Simulation summary

With LAK on r²SCAN geometries, we obtain for an O atom (bonded to 1 Ga and 3 Zn; to 1 Ga and 2 Zn without the defect; 3.98 Å from the defect) at interstitial H (charge +1; as a hydroxyl; nearest metals Zn at 2.3 Å, Zn at 2.4 Å, Zn at 2.5 Å, Zn at 2.6 Å and In at 2.8 Å) in amorphous 1:3:6 indium-gallium-zinc oxide (remark: such values missed their lab check; a learned potential made the glass; includes a lasting rearrangement of the glass; the sign means little, as η is near 1) a C_Q (e²qQ/h) of ¹⁷O of 1.68 MHz.
Calculations on an O atom (bonded to 3 Ga; 3.90 Å from the defect) at interstitial H (charge -1; as a hydroxyl; nearest metals Ga at 2.4 Å, Ga at 2.5 Å, Ga at 2.6 Å, Ga at 3.0 Å and In at 3.1 Å) in amorphous 1:4:1 indium-gallium-zinc oxide with HSE06 on r²SCAN geometries (remark: such values missed their lab check; a learned potential made the glass; metals trap two of the electrons, and in HSE06 such forms are almost never as stable as charge +1) yield a C_Q (e²qQ/h) of ¹⁷O of 4.32 MHz.
Calculations on an O atom (bonded to 3 Zn; 3.73 Å from the defect) at an O vacancy with one H 2.9 Å away (charge -1; as H on metal; the missing O was bonded to 4 Zn; the metals nearest to the vacant site are Zn at 1.1 Å, Zn at 1.6 Å, Zn at 2.2 Å, Zn at 3.2 Å and Zn at 3.3 Å) in amorphous 1:1:4 indium-gallium-zinc oxide with HSE06 on r²SCAN geometries (remark: such values missed their lab check; a learned potential made the glass; metals trap two of the electrons, and in HSE06 such forms are almost never as stable as charge +1; includes a lasting rearrangement of the glass) yield a C_Q (e²qQ/h) of ¹⁷O of 4.30 MHz.
Calculations on an O atom (bonded to 3 Ga; to 1 In and 2 Ga without the defect; 2.58 Å from the defect) at an O vacancy (charge +2; the missing O was bonded to 1 In and 2 Ga; nearest metals Ga at 2.1 Å, Ga at 2.4 Å, Ga at 2.8 Å, In at 3.2 Å and Ga at 3.4 Å) in amorphous In-Ga-O with In:Ga = 1:2 with LAK on r²SCAN geometries (remark: such values missed their lab check; a learned potential made the glass; includes a lasting rearrangement of the glass) yield a C_Q (e²qQ/h) of ¹⁷O of 5.97 MHz.
Calculations on an O atom (bonded to 3 In and 1 Ga; 2.99 Å from the defect) at interstitial H (charge -1; as a hydroxyl; nearest metals In at 2.4 Å, Ga at 2.4 Å, In at 2.6 Å, In at 2.6 Å and In at 3.1 Å) in amorphous In-Ga-O with In:Ga = 2:1 with LAK on r²SCAN geometries (remark: such values missed their lab check; a learned potential made the glass; metals trap two of the electrons, and in HSE06 such forms are almost never as stable as charge +1; includes a lasting rearrangement of the glass) yield a C_Q (e²qQ/h) of ¹⁷O of -1.88 MHz.
Calculations on an O atom (bonded to 2 In and 1 Ga; 3.15 Å from the defect) at an O vacancy holding one H (charge +1; as H on metal; the missing O was bonded to 3 In; nearest metals In at 2.1 Å, In at 2.2 Å, In at 2.9 Å, In at 3.7 Å and In at 3.7 Å) in amorphous 4:1:1 indium-gallium-zinc oxide with r²SCAN (remark: such values missed their lab check; a learned potential made the glass) yield a C_Q (e²qQ/h) of ¹⁷O of 4.03 MHz and an electric-field-gradient (EFG) asymmetry η of 0.86.
With LAK on r²SCAN geometries, we obtain for an O atom (bonded to 3 In; 3.78 Å from the defect) at an O vacancy (charge 0; the missing O was bonded to 2 In and 2 Zn; nearest metals Zn at 1.4 Å, Zn at 1.5 Å, In at 2.4 Å, In at 2.6 Å and Zn at 3.6 Å) in amorphous 3:1:1 indium-gallium-zinc oxide (remark: such values missed their lab check; a learned potential made the glass) a C_Q (e²qQ/h) of ¹⁷O of 5.72 MHz.
Calculations on an O atom (bonded to 2 In and 2 Zn; 2.96 Å from the defect) at interstitial H (charge -1; as a hydroxyl; nearest metals Zn at 2.4 Å, Zn at 2.4 Å, Zn at 2.4 Å, Ga at 2.6 Å and In at 2.7 Å) in amorphous In-Ga-Zn oxide (In:Ga:Zn = 5:1:6) with HSE06 on r²SCAN geometries (remark: such values missed their lab check; a learned potential made the glass; it may ionize in a larger cell; metals trap two of the electrons, and in HSE06 such forms are almost never as stable as charge +1; includes a lasting rearrangement of the glass; the sign means little, as η is near 1) yield a C_Q (e²qQ/h) of ¹⁷O of -2.48 MHz.